{"formula": "Mg2PdAg", "sg": "P4/mmm", "xc": "r2SCAN", "EFG tensor eigenvalue V_zz for Mg [×10²¹ V/m²]": 0.02, "EFG tensor eigenvalue V_zz for Pd [×10²¹ V/m²]": 2.14, "EFG asymmetry parameter η at the Pd site": 0.00, "Pd quadrupolar coupling constant C_Q (absolute value) [MHz]": 34.1, "highest ν_NQR(Pd) [MHz]": 10.2, "EFG tensor eigenvalue V_zz for Ag [×10²¹ V/m²]": -0.44}
{"formula": "H2SI2", "sg": "P21/c, monoclinic", "xc": "r²SCAN+rVV10", "EFG tensor eigenvalue V_zz for S [×10²¹ V/m²]": 12.2, "EFG asymmetry parameter η at the S site": 0.92, "S quadrupolar coupling constant C_Q (absolute value) [MHz]": 20.4, "highest ν_NQR(S) [MHz]": 11.6}
{"formula": "LuFeB4", "sg": "Pbam, orthorhombic", "xc": "r2SCAN", "EFG tensor eigenvalue V_zz for Lu [×10²¹ V/m²]": -4.98, "EFG asymmetry parameter η at the Lu site": 0.02, "Lu quadrupolar coupling constant C_Q (absolute value) [MHz]": 420, "highest ν_NQR(Lu) [MHz]": 90.0, "EFG tensor eigenvalue V_zz for Fe [×10²¹ V/m²]": -1.23, "EFG asymmetry parameter η at the Fe site": 0.43}
{"formula": "MgRhPuO6", "sg": "P-31c", "xc": "r²SCAN+U", "EFG tensor eigenvalue V_zz for Mg [×10²¹ V/m²]": -0.128, "EFG asymmetry parameter η at the Mg site": 0.00, "Mg quadrupolar coupling constant C_Q (absolute value) [MHz]": 0.616, "highest ν_NQR(Mg) [MHz]": 0.185, "EFG tensor eigenvalue V_zz for Rh [×10²¹ V/m²]": -3.92, "EFG asymmetry parameter η at the Rh site": 0.00}
{"formula": "HfFeCo2B", "sg": "P4/mmm", "xc": "r2SCAN", "EFG tensor eigenvalue V_zz for Co [×10²¹ V/m²]": 2.04, "EFG asymmetry parameter η at the Co site": 0.88, "Co quadrupolar coupling constant C_Q (absolute value) [MHz]": 20.7, "highest ν_NQR(Co) [MHz]": 4.06, "EFG tensor eigenvalue V_zz for B [×10²¹ V/m²]": -0.02}
{"formula": "Ca2Ir2InGa3", "sg": "Cm, monoclinic", "xc": "r2SCAN", "EFG tensor eigenvalue V_zz for In [×10²¹ V/m²]": 9.62, "EFG asymmetry parameter η at the In site": 0.47, "In quadrupolar coupling constant C_Q (absolute value) [MHz]": 180, "highest ν_NQR(In) [MHz]": 29.4}
{"formula": "Ta6RhIr", "sg": "Pm-3, cubic", "xc": "r2SCAN", "EFG tensor eigenvalue V_zz for Ta [×10²¹ V/m²]": 16.1, "EFG asymmetry parameter η at the Ta site": 0.19, "Ta quadrupolar coupling constant C_Q (absolute value) [MHz]": 1237, "highest ν_NQR(Ta) [MHz]": 264, "EFG tensor eigenvalue V_zz for Rh [×10²¹ V/m²]": 0.00, "EFG tensor eigenvalue V_zz for Ir [×10²¹ V/m²]": 0.00}
{"formula": "ScGa5Al", "sg": "P4/mmm, tetragonal", "xc": "r2SCAN", "EFG tensor eigenvalue V_zz for Sc [×10²¹ V/m²]": -1.47, "EFG asymmetry parameter η at the Sc site": 0.00, "Sc quadrupolar coupling constant C_Q (absolute value) [MHz]": 7.81, "highest ν_NQR(Sc) [MHz]": 1.67, "EFG tensor eigenvalue V_zz for Al [×10²¹ V/m²]": 0.02}
{"formula": "Hf3SbS8", "sg": "R-3m, rhombohedral", "xc": "r²SCAN+rVV10", "EFG tensor eigenvalue V_zz for Hf [×10²¹ V/m²]": 1.59, "EFG asymmetry parameter η at the Hf site": 0.52, "Hf quadrupolar coupling constant C_Q (absolute value) [MHz]": 130, "highest ν_NQR(Hf) [MHz]": 27.0, "EFG tensor eigenvalue V_zz for Sb [×10²¹ V/m²]": -3.51, "EFG asymmetry parameter η at the Sb site": 0.00}
{"formula": "FeCo14Ge", "sg": "P4/mmm, tetragonal", "xc": "r2SCAN", "EFG tensor eigenvalue V_zz for Fe [×10²¹ V/m²]": 0.18, "EFG asymmetry parameter η at the Fe site": 0.00, "EFG tensor eigenvalue V_zz for Ge [×10²¹ V/m²]": 0.89, "EFG asymmetry parameter η at the Ge site": 0.00, "Ge quadrupolar coupling constant C_Q (absolute value) [MHz]": 4.20, "highest ν_NQR(Ge) [MHz]": 0.701}
{"formula": "Pd8CuIn2", "sg": "C2/m, monoclinic", "xc": "r2SCAN", "EFG tensor eigenvalue V_zz for Cu [×10²¹ V/m²]": -0.13, "EFG asymmetry parameter η at the Cu site": 0.70, "Cu quadrupolar coupling constant C_Q (absolute value) [MHz]": 0.716, "highest ν_NQR(Cu) [MHz]": 0.387, "EFG tensor eigenvalue V_zz for In [×10²¹ V/m²]": -4.92, "EFG asymmetry parameter η at the In site": 0.46}
{"formula": "MoPd4Pt4", "sg": "I4/mmm, tetragonal", "xc": "r2SCAN", "EFG tensor eigenvalue V_zz for Mo [×10²¹ V/m²]": -3.84, "EFG asymmetry parameter η at the Mo site": 0.00, "Mo quadrupolar coupling constant C_Q (absolute value) [MHz]": 2.04, "highest ν_NQR(Mo) [MHz]": 0.613, "EFG tensor eigenvalue V_zz for Pd [×10²¹ V/m²]": 4.77, "EFG asymmetry parameter η at the Pd site": 0.35}